hydroxylated (101) face of α-cristobalite SiO2 with 4.9 OH nm⁻² present as single silanols, band of the bend of OH bonded to Ga and Si (one mode per cell) at the reacting site after the step O-H* + GaMe3 → O-GaMe2* + CH4, cell area 1.6 nm² / PBEsol (remark: not checked against measurements; the product may have lower forms; rough, from few k-points) / infrared intensity (per cell, summed over both in-plane directions): 79 km/mol
β-Si3N4(0001) (NH2: 6.0 nm⁻², NH: 6.0 nm⁻²), band of the bend of NH bonded to two Si (one mode per cell) at the reacting site before the step N-MoF5* + NH3 → N-MoF4(NH2)* + HF (earlier: MoF6 binds at N-H and loses F as HF; one surface proton had also moved), cell area 1.5 nm² / r²SCAN+rVV10 (remark: not checked against measurements) / infrared intensity (per cell, field normal to the surface): 4.7 km/mol
hydrogen-terminated Si(001) 2×1 surface, band of the scissor of SiH2 bonded to two Si (2 modes per cell) at the reacting site before the step H* + H* → H2(g) (with one atom from each of two neighbouring top atoms that aren't dimerised (SiH-H and SiH-H); each site atom also has an outer H), cell area 2.4 nm² / PBEsol (remark: not checked against measurements) / infrared intensity (per cell, field normal to the surface): 20 km/mol